Calculated properties

## ScHf₄Zr₃N₈ (space group No. 166)
r2SCAN results
D(EF): 0.30 per eV per atom

## La3Ni7Si4 (space group C2/m)
r2SCAN results
mean atoms-in-molecules (AIM) charge on La: 1.43 e
mean atoms-in-molecules (AIM) charge on Ni: -0.50 e
mean atoms-in-molecules (AIM) charge on Si: -0.20 e